- NaCaSb [F-43m]: r2SCAN hole mass (harmonic mean over directions) 1.825 m_e, median energy of the optical transitions 3.957 eV
- orthorhombic ZnGeN2 [Pna21], +1% uniaxial strain along [001]: mBJ hole mass (harmonic mean over directions) 0.702 m_e